Simulation summary

Compound  Space group  System  lab value  Theory  Remark  Result
Cs2HgGeCl6  Amm2  neutral Cs vacancy, 30-atom cell, from the pure elements  -  r²SCAN  doubtful: it includes the strain energy of another functional's geometry  ΔE_f 4.42 eV
(100)-oriented MgCd2Zn3O6 surface  C2, No. 5  t_film = 5.1 Å  -  r²SCAN  -  ionization potential 5.69 eV
Cs2PdCl4  P4/mmm  -  -  r²SCAN  -  calculated largest gap near E_F 2.096 eV; calculated energy separation between the highest filled and lowest empty states 2.096 eV
ordered In0.5Ga0.5Te  P-6m2, No. 187  P_Te defect (next to 3 Ga), 1/16 substitution  -  PBE+D3(BJ)  doubtful: the moment doesn't fit the electron count, so bands are partly filled on this k-mesh  total magnetization of the cell 0.544 Bohr magnetons; highest spin moment of any atom 0.032 Bohr magnetons
AgFeAs  P4/nmm, No. 129  -  -  PBE  -  mean atomic volume 15.6 Å^3/atom
(10-10)-oriented 4H-zinc monosulfide surface  -  t_film = 10.0 Å  -  PBE  -  avg. NN distance r_NN 2.281 Å; height difference between the highest and lowest nuclei in the film 9.318 Å; shortest interatomic distance 2.188 Å
ordered Hf0.25Zr0.25Ti0.5O2  Pm, No. 6  V_O^0 defect (site 8 of 8), cell size N_atoms = 24  -  PBEsol  -  average outward displacement of the defect's nearest neighbors 0.030 Å; displacement d_max of the most displaced host atom 0.192 Å
TiNbO4  I-4m2  (100) surface, 3.9 Å film  -  PBEsol  doubtful  net magnetic moment μ 0.00 μB/atom
(111)-oriented cuprite-type disilver oxide surface  -  t_film = 11.1 Å  bulk Ag2O (Pn-3m): band gap 1.2 eV (approximate value)  HSE06  -  calculated band gap 1.41 eV
(100)-oriented Si5C surface  I-4m2, No. 119  H-terminated 3.6 Å slab  -  PBE+D3  -  CBM depth below vacuum 3.28 eV
Ge3Si4  P1, No. 1  Ge_Si^0 defect (site 4 of 8), cell size N_atoms = 28  -  r²SCAN  -  average outward displacement of the defect's nearest neighbors 0.037 Å; displacement d_max of the most displaced host atom 0.039 Å
(010)-oriented CoNiGeSi surface  Pmc2_1, No. 26  t_film = 17.3 Å  -  PBEsol  -  avg. NN distance r_NN 2.265 Å; height difference between the highest and lowest nuclei in the film 16.16 Å; shortest interatomic distance 2.191 Å